How well do first-principles methods describe V3O7 (C2/c)?

### Density
| source | value | notes |
|---|---|---|
| r2SCAN+U | 3.59 g/cm³ | calculated |
| measured | 3.46 g/cm³ | single crystal, macroscopic density |
| measured | 3.58 g/cm³ | - |

### Formation energy
| source | value | notes |
|---|---|---|
| r2SCAN+U | -2.347 eV/atom | calculated |
| measured | -2327.9 kJ/mol, or -2.4127 eV/atom | formation enthalpy, 298 K |